Formula & Symmetry & Method & Computed band gap [eV] & measured \\
\hline
KNa2Pb3Mg3In3Se12 & I222 & hybrid DFT (HSE06) & 1.94 & - \\
calcium peroxide & Immm & hybrid DFT (HSE06) & 4.13 & - \\
nickel dichromate & P6$_3$/m & r²SCAN+U & 2.25 & - \\
Nb$_5$VBi & P4/nmm & DFT (r2SCAN) & 0.00 & - \\
Ba2ScGaO5 & Imma & TASK & 4.68 & - \\
Ba$_3$Nb$_5$O$_{14}$N & Pc & r²SCANh & 3.32 & - \\
Ca$_7$Pb$_6$La$_2$Ge$_6$Si$_3$O$_{34}$ & P$\bar{6}$ & DD-RSH-CAM with spin-orbit coupling & 4.69 & - \\
Zn$_8$Zr$_7$TiN$_{16}$ & Pm & TASK & 3.27 & - \\
Y$_3$SbO$_3$ & Pnma & hybrid DFT (HSE06) & 0.87 & - \\
Cs$_5$Ta$_2$Nb$_3$O$_{10}$F$_{10}$ & Pc & DFT (r2SCAN) & 3.02 & - \\
Sr$_3$Ca$_2$Ge$_2$N$_6$ & C2/c & hybrid DFT (HSE06) & 2.80 & - \\
Os2Si3 & Pbcn & hybrid DFT (HSE06) & 1.43 & band gap = 2.3 eV (orthorhombic) \\